Calculated properties

vdW-DF-C09 predicts that ordered Sr$_{1.5}$Ca$_{0.5}$ZnWO$_{6}$ (space group P1) has an alloy formation enthalpy from the P21/c parent compounds Sr$_{2}$ZnWO$_{6}$ and Ca$_{2}$ZnWO$_{6}$ of 9.100 meV/atom.
HSE06 predicts that SrCaZnWO6 (space group Pc) (remark: doubtful: it includes the strain energy of another functional's geometry) has an alloy formation enthalpy from the P21/c parent compounds Sr$_{2}$ZnWO$_{6}$ and Ca$_{2}$ZnWO$_{6}$ of 10.19 meV/atom.